[HSE06 on r2SCAN geometries] low-density amorphous InGaZnO4 (5.53 g/cm³), O atom (bonded to 1 In and 3 Ga; 3.56 Å from the defect) at interstitial H (charge -1; as a hydroxyl; nearest metals Zn at 2.4 Å, In at 2.5 Å, In at 2.5 Å, In at 2.6 Å and Ga at 2.9 Å) (remark: such values missed their lab check; a learned potential made the glass; it may ionize in a larger cell; metals trap two of the electrons, and in HSE06 such forms are almost never as stable as charge +1): electric quadrupole coupling constant C_Q of the O-17 nucleus = 3.97 MHz